Simulation summary

With ωB97M-V/C-PCM//B3LYP-D4, we obtain for hydrolytic Si-O cleavage of SiF3-OB(OH)2 (a cluster representing borosilicate glass) by aqueous acid (H3O⁺) (3 added explicit waters, c(etchant) = 1 mol/L, along the associative path) (remark: this method missed its lab check; probably too high, as the hydronium must stay beside the bond) a G(reactant complex) − G(separated reactants) at 25 °C of 50.0 kJ/mol, a relative free energy of the second transition structure (H transfer) at 25 °C, with the sum of the isolated reactants set to zero of 79.3 kJ/mol, a G(INT2, adduct) − G(separated reactants) at 25 °C of 79.1 kJ/mol and a ΔG(TS3, H transfer) vs. separated reactants at 25 °C of 77.2 kJ/mol. With RPBE on r2SCAN geometries, we obtain for Be substituting for W in amorphous W4N (average over sites) (remark: not checked against measurements; a learned potential made the glass; sites were chosen for an easy hop of the host's atom) a binding energy to a neighboring W vacancy (positive = attractive) of -0.18 eV, an E_m (hop into adjacent W vacancy) of 0.46 eV and an activation energy offset from tungsten self-diffusion by vacancy hopping (migration energy difference minus vacancy binding energy) of -0.10 eV. With HISS + one-dimensional multiphonon theory with HSE06 coupling, we obtain for the tungsten-oxygen pair (W_In–O_i) in InGaZnO4 (space group P2/m) (ordered-cation cell, In site, coordination number 6 (O), d_avg = 2.19 Å, M = 0 μB (q = +1), M = 1 μB (q = 0), metastable at q = +1) (remark: other routes probably dominate; such values missed their lab check badly, and real capture can be far faster) a direct nonradiative multiphonon electron capture cross section at T = 300 K, initial charge state +1 of 1.2e-13 cm². Calculations on an ordered monolayer of the amine C6H7N (R-NH2 → RNH2*, R = phenyl) on bare RuAl(110) (3.99 molecules per nm², 2 per cell) with rev-vdW-DF2 (remark: this kind of calculation missed its lab check; r2SCAN+rVV10's magnetism here may be an artefact; such changes were mostly too negative) yield a coating-induced work function change of -1.93 eV. With ωB97M-V//r2SCAN+rVV10, we obtain for Cl2 on the fluorinated rutile TiO2(110) surface carrying 5.2 terminal and 5.2 bridging F atoms per nm² (associative (non-dissociative) adsorption at 0.87 nm⁻²) (remark: not checked against measurements; depends on the slab's thickness; the surface is metastable, as it has a lower form) an energy of adsorption, negative when adsorption is favorable of -0.27 eV. Calculations on oxygen-vacancy–hydrogen complex near the interface of an amorphous HfO2 film on amorphous SiO2 (z = 0.8 Å into amorphous SiO2, with z = 0 at interface 1) with HSE06 (remark: one site in one model; the passivant doesn't stay bonded at the defect; this method missed its lab check) yield an E_t − E_v (+3/+1), a-HfO2 of 1.96 eV. With DD-PBE0 on HSE06 geometries, we obtain for the vacancy-fluorine pair (V_Ge–F_i) in Ge (at the measured lattice, charge -1, spin 1, about Cs symmetry, nucleus: Ge with 4 Ge at 2.45 to 2.50 Å, 2.5 Å from the atom with the most spin, mean of 2 alike) (remark: the ground state is unsure; probably depends on the cell's size; the isotropic part lacks core polarization) an a_iso(⁷³Ge) of -8.18 MHz and a ⁷³Ge axial hyperfine parameter b (defined by A∥ = a + 2b) of -0.72 MHz. With RPBE + a Boltzmann size-effect model, we obtain for Lu2Au2In (space group P4/mbm) (J ∥ [010] on (101), single crystal, Fuchs-Sondheimer-type diffuse surfaces with p = 0) (remark: not checked against measurements; its bulk resistivity comes from a calculation that missed its lab check; the phonons aren't converged; the lattice has imaginary phonons at 295 K in one or more functionals) a resistivity of a 5 nm wide square wire at 295 K of 90.0 μΩ cm, a resistivity of a 10 nm wide square wire at 295 K of 72.4 μΩ cm and a resistivity of a 20 nm wide square wire at 295 K of 63.5 μΩ cm. Calculations on an In atom (bonded to 6 O; 3.56 Å from the defect) at interstitial H (charge -1; as a hydroxyl; nearest metals Zn at 2.6 Å, Zn at 2.6 Å, Zn at 2.6 Å, Ga at 2.6 Å and Zn at 2.8 Å) in amorphous 1:3:6 indium-gallium-zinc oxide with r2SCAN (remark: such values missed their lab check, which had only other elements; a learned potential made the glass; it may ionize in a larger cell; metals trap two of the electrons, and in HSE06 such forms are almost never as stable as charge +1; includes a lasting rearrangement of the glass) yield a ¹¹⁵In NQCC (C_Q) of -259 MHz and a quadrupole asymmetry parameter η of 0.78. Calculations on dissociation of adsorbed HCl into Cl and H on the mixed Al/Rh-terminated (110) surface of RhAl at a precoverage of 6.9 Cl per nm² (supercell area of 1.01 nm²) with rev-vdW-DF2 (remark: not checked against measurements; an adsorbed state may be short-lived) yield a reaction energy at infinite separation of the adsorbed species of -0.85 eV. Calculations on (CH3)2NNH2/Mo(110) with 2.3 EtCp nm⁻² preadsorbed (supercell area of 1.75 nm²) with RPBE//rev-vdW-DF2 (remark: the same calculation in rev-vdW-DF2 missed its lab check on clean surfaces; the clean surface's cell may differ in width) yield an E_ads − E_ads(clean surface), positive if weaker of 1.13 eV. Calculations on 2H-stacked MoTe2 (P63/mmc) in which rhenium substitutes for 3.12% of the molybdenum atoms (impurity density 4.1×10²⁰ cm⁻³) (bulk layered crystal, periodic neutral dopants, undoped r2SCAN+rVV10 lattice, site symmetry mm2, no SOC) with TASK on r2SCAN+rVV10 geometries (remark: not checked against measurements; another form is close in energy, and other methods may prefer it) yield a Re share of the CB edge of 4.9 % and an E_c(minority spin) − E_c(majority spin) of 0.015 eV.